Within r²SCAN, the O_i–Hf_Y complex in cubic O3Y2 (Ia-3) (charge -1, C1 symmetry, local vibrational mode: the 2nd highest of 3) (remark: may lie within the host's longitudinal optical band) is found to have an angle of the motion from a ⟨110⟩ direction (for the defect's O) of 9 degrees.
Within r²SCAN, the Si_In–Be_In complex in InP (charge 0, Cs symmetry, local vibrational mode: the 6th highest of 12 found about its light atoms) (remark: further local modes may be missing; the cell may be too small) is found to have an angle of the motion from a ⟨110⟩ direction (for the defect's Be) of 17 degrees.